Calculated properties

compound; case; method; remark; core-level Si 2p binding-energy shift (relative to the mean line inside the 4H-SiC without the defect) [eV]
SiO2 (nitrided) on SiC (4H polytype, polar planes); "Si atom (bonded to 1 H at 1.46 Å, 2 O at 1.62 to 1.65 Å and 1 N at 1.72 Å; bonded to the added H; 1.8 Å into the amorphous SiO2 from the interface at the Si face (0001) of 4H-SiC) at an O vacancy with added H (charge 0; spin moment 1 μB; 1.6 Å into the amorphous SiO2 from the interface at the Si face (0001) of 4H-SiC) in a stack"; r2SCAN ΔSCF on HSE06 geometries; "atoms' shifts narrowly missed their lab check; one small model of the interface; the mean of any spin-split line; a lower structure may be missing; the frozen core made Si's shifts 12% too large in test molecules; includes this model's interface dipole"; 1.30